DFT results

formula  space group  functional  formation energy per atom [eV per atom]  experimental value
CsSrBi6  R-3m  r2SCAN  -0.30  -
TcBe2  Fd-3m  PBE  -0.38  -
bismuth trioxide  P-42_1c  r2SCAN  -1.27  Bi2O3 (P21/c): formation enthalpy -573.9 kJ/mol
Rb2NbO3F  Cm  PBEsol  -2.60  -